DFT results

According to r2SCAN with HSE06 band edges, the H interstitial (H_i) in barium calcium fluoride Ba2CaF6 (space group #71) has a (+/-) transition level above the valence band of 5.73 eV and a (+/-) transition level below the conduction band of 2.93 eV.
At the HSE06 level, a N antisite on the Zn site (N_Zn) in zinc tungsten nitride Zn3WN4 (space group #31) (site 4b, x/a = 0.25, y/b = 0.33, z/c = 0.5) shows an acceptor ionization energy (0/-) of 1.51 eV, a (0/-) acceptor level below the conduction band of 2.34 eV, a (-/2-) double acceptor level above the valence band of 2.32 eV, a (-/2-) double acceptor level below the conduction band of 1.53 eV, a (2-/3-) triple acceptor level above the valence band of 3.22 eV and a (2-/3-) triple acceptor level below the conduction band of 0.63 eV.
At the HSE06 level, O vacancy in CsNO2 (space group P3121) shows a (+/0) donor level above the valence band of 1.69 eV and a donor ionization energy (+/0) of 2.61 eV.
At the HSE06 level, a pair made of Y on the Hf site and Lu on the Hf site (Y_Hf–Lu_Hf) in baddeleyite-type HfO2 (remark: the host may rearrange around Lu_Hf–Y_Hf(+2); the host may rearrange around Lu_Hf–Y_Hf(+1)) shows a (2+/+) double donor level above the valence band of 0.22 eV and a (2+/+) double donor level below the conduction band of 5.46 eV.
According to HSE06, Ti on In's site in In2Ti2O7 (space group C2/m) (remark: further charges may be stable) has a (+/0) donor level above the valence band of 3.60 eV and a donor ionization energy (+/0) of 1.27 eV.
At the r2SCAN+rVV10 with HSE06 band edges level, the H interstitial (H_i) in ottemannite Sn2S3 (remark: further charges may be stable) shows a (+/-) transition level above the valence band of 0.99 eV and a (+/-) transition level below the conduction band of 0.26 eV.
At the r2SCAN+rVV10 with HSE06 band edges level, Ba vacancy in BaHgSe2 (space group Pmc21) (site 2a at 0 0.39 0.32) shows a (2+/2-) transition level above the valence band of 0.47 eV and a (2+/2-) transition level below the conduction band of 1.10 eV.
At the r2SCAN with HSE06 band edges level, F on O's site in aragonite CaCO3 (space group Pnma) (site 4c at 0.1 0.25 0.58) (remark: further charges may be stable) shows a (+/-) transition level above the valence band of 3.23 eV and a (+/-) transition level below the conduction band of 2.98 eV.
According to r2SCAN+rVV10 with HSE06 band edges, Pd on Ge's site in PdGeSeS2 (space group C2/m) has a (+/0) donor level above the valence band of 0.27 eV, a donor ionization energy (+/0) of 1.77 eV, an acceptor ionization energy (0/-) of 1.00 eV, a (0/-) acceptor level below the conduction band of 1.04 eV, a (-/2-) double acceptor level above the valence band of 1.75 eV and a (-/2-) double acceptor level below the conduction band of 0.29 eV.
At the r2SCAN with HSE06 band edges level, F on the O site (F_O) in strontium neodymium tantalum oxide Sr2NdTaO6 (space group #14) (Wyckoff position 4e at (0.18, 0.04, 0.27)) (remark: further charges may be stable; 4f levels left out) shows a (+/0) donor level above the valence band of 4.84 eV and a donor ionization energy (+/0) of 0.43 eV.
According to DD-RSH-CAM, the O vacancy (V_O) in BaZnP2O7 (space group #2) (atomic position 2i: 0.07, 0.89, 0.3) has a (2+/0) transition level above the valence band of 4.99 eV, a (2+/0) transition level below the conduction band of 3.98 eV, an acceptor ionization energy (0/-) of 8.09 eV, a (0/-) acceptor level below the conduction band of 0.88 eV, a (-/2-) double acceptor level above the valence band of 8.16 eV and a (-/2-) double acceptor level below the conduction band of 0.81 eV.
At the HSE06 level, a W antisite on the Hf site (W_Hf) in cubic HfW2O8 shows a (2+/+) double donor level above the valence band of 2.77 eV, a (2+/+) double donor level below the conduction band of 2.67 eV, a (+/0) donor level above the valence band of 3.42 eV, a donor ionization energy (+/0) of 2.02 eV, an acceptor ionization energy (0/-) of 4.19 eV and a (0/-) acceptor level below the conduction band of 1.25 eV.
According to HSE06, Se vacancy in Ta2Pd3Se8 (space group Pbam) (site 4h at 0.07 0.38 0.5) (remark: further charges may be stable) has a (+/0) donor level above the valence band of 0.34 eV and a donor ionization energy (+/0) of 0.89 eV.
According to r2SCAN with HSE06 band edges, a P antisite on the Zn site (P_Zn) in chalcopyrite ZnSnP2 (space group #122) has an acceptor ionization energy (0/-) of 1.33 eV and a (0/-) acceptor level below the conduction band of 0.34 eV.
According to r2SCAN with HSE06 band edges, Al on the Sn site (Al_Sn) in BeSnAsP (space group #24) has an acceptor ionization energy (0/-) of 0.03 eV and a (0/-) acceptor level below the conduction band of 1.35 eV.
At the HSE06 level, a S antisite on the F site (S_F) in SrAgSF (space group #129) (remark: The perfect crystal gains by a distortion that a defect or a carrier set off in another calculation, so it is probably unstable at 0 K, and these numbers are for the undistorted form) shows a (+/-) transition level above the valence band of 0.94 eV and a (+/-) transition level below the conduction band of 1.37 eV.
According to r2SCAN with HSE06 band edges, Co on the Ga site (Co_Ga) in NdGa3(BO3)4 (space group #155) (remark: 4f levels left out) has a (+/0) donor level above the valence band of 1.20 eV, a donor ionization energy (+/0) of 5.45 eV, an acceptor ionization energy (0/-) of 3.06 eV, a (0/-) acceptor level below the conduction band of 3.58 eV, a (-/2-) double acceptor level above the valence band of 5.85 eV and a (-/2-) double acceptor level below the conduction band of 0.79 eV.
At the r2SCAN with HSE06 band edges level, the O vacancy (V_O) in Sc2TeO6 (space group #136) (Wyckoff position 4f (0.29, 0.29, 0)) (remark: further charges may be stable) shows a (2+/+) double donor level above the valence band of 1.82 eV, a (2+/+) double donor level below the conduction band of 2.53 eV, a (+/0) donor level above the valence band of 1.83 eV and a donor ionization energy (+/0) of 2.52 eV.
According to r2SCAN with HSE06 band edges, Si on the B site (Si_B) in tetragonal LiBO2 has a (+/0) donor level above the valence band of 7.30 eV, a donor ionization energy (+/0) of 1.92 eV, an acceptor ionization energy (0/-) of 7.33 eV, a (0/-) acceptor level below the conduction band of 1.88 eV, a (-/2-) double acceptor level above the valence band of 8.94 eV and a (-/2-) double acceptor level below the conduction band of 0.27 eV.
According to r2SCAN with HSE06 band edges, the Li interstitial (Li_i) in w-BN (space group #186) has a (+/0) donor level above the valence band of 6.41 eV and a donor ionization energy (+/0) of 0.12 eV.
According to r²SCAN, Se on S's site next to a vacancy of S in 2H-MoS2 (space group P63/mmc) (remark: Se_S–v_S(-1) has its parts in two layers) has an acceptor ionization energy (0/-) of 0.63 eV.
According to HSE06, a native Sn interstitial (Sn_i) in Sn(IO3)4 (space group #2) (remark: further charges may be stable) has a (4+/2+) transition level above the valence band of 1.75 eV, a (4+/2+) transition level below the conduction band of 2.45 eV, a (2+/0) transition level above the valence band of 2.31 eV and a (2+/0) transition level below the conduction band of 1.90 eV.
According to PBE0, a pair made of Ge on the Zr site and Ca on the Zr site (Ge_Zr–Ca_Zr) in monoclinic ZrO2 (remark: the host may rearrange around Ca_Zr–Ge_Zr(0)) has a (0/2-) transition level above the valence band of 1.89 eV.
At the r2SCAN with HSE06 band edges level, S on N's site in Zn4P6N12S (space group I-43m) shows a (+/-) transition level above the valence band of 4.17 eV and a (+/-) transition level below the conduction band of 1.65 eV.